free-standing (001) slab of monoclinic (P21/c) HfO$_{2}$ with 6 cation layers, p(2×1), clean surfaces, 1 Be on Hf sites plus 1 O vacancy per 53 Å², dopants one cation layer below the surface | one-shot HSE06 on r2SCAN+rVV10 orbitals and geometries (remark: not checked against measurements; the k-mesh can miss a band edge) | ionisation energy (face near the dopants): 8.68 eV | ionisation energy (far face): 8.19 eV | electron affinity (face near the dopants): 3.28 eV | electron affinity (far face): 2.79 eV | theoretical band gap (counting any surface states): 5.40 eV
a free-standing (100) film of 6 cation layers cut from polar orthorhombic (Pca21) ZrO2, polar axis c, with 1 × (3 O replaced by 2 N) on each face per 26 Å² cell | HSE06 on r2SCAN+rVV10 geometries (remark: this method missed its lab check; the k-mesh can miss a band edge) | ionisation energy (from the bulk band edge, mean of both faces): 8.76 eV
suspended 6-cation-layer-thick TiO$_{2}$ membrane cut parallel to the (101) plane of anatase (I41/amd), 2×1 cell, bare, 2 Y and 1 V_O per 39 Å² cell with Y substituted for Ti, dopants in the middle layers | one-shot HSE06 on r2SCAN+rVV10 orbitals and geometries (remark: not checked against measurements; the k-mesh can miss a band edge) | ionisation energy (face with the higher vacuum level): 8.39 eV | ionisation energy (face with the lower vacuum level): 8.21 eV
a free-standing (011) film of 8 cation layers cut from polar orthorhombic (Pca21) Hf0.5Zr0.5O2, polar axis c, Hf and Zr in alternate planes, with 2 × (F⁻ added on the positive face and O replaced by F on the negative face) per 37 Å² cell | HSE06 on r2SCAN+rVV10 geometries (remark: not checked against measurements; it may have no barrier to the lower form; only metastable; the k-mesh can miss a band edge) | ionisation energy (polarization's positive face): 6.77 eV | ionisation energy (polarization's negative face): 6.50 eV | electron affinity (polarization's positive face): 1.81 eV | electron affinity (polarization's negative face): 1.55 eV | theoretical band gap (counting any surface states): 4.95 eV